Calculated properties

We ran GGA-PBE on rhombohedral AlOs$_5$Zr$_4$ in R$\bar{3}$m and found that its volume per atom is 17.0 Å3/atom.
When NaMn2AlO6 in Cmcm is calculated with r2SCAN+rVV10, the volume per atom is 11.5 Å3/atom.